According to r2SCAN, CaNiPt₄ [No. 65] has a net magnetic moment of 0.0 μB/atom.

At the rev-vdW-DF2 level, lead(II) selenide [No. 63] shows a net magnetic moment of 0.0 μB/atom.

According to r2SCAN, Y₅Pd₂Au [No. 140] (remark: the magnetic order is undecided) has a net magnetic moment of 0.1 μB/atom.

At the r2SCAN level, LiAl₇O₂N₆ [No. 164] shows a net magnetic moment of 0.0 μB/atom.

According to r2SCAN, LiNb₈O₁₀ [No. 47] (remark: the magnetic order is undecided) has a net magnetic moment of 0.0 μB/atom.

At the r2SCANh level, iron microcline (KFeSi₃O₈) shows a net magnetic moment of 0.0 μB/atom.

At the r2SCAN level, Pb₂ZrO₄ [No. 135] shows a net magnetic moment of 0.0 μB/atom.

At the r2SCAN level, Ti₈C₃N₄ [No. 1] shows a net magnetic moment of 0.0 μB/atom.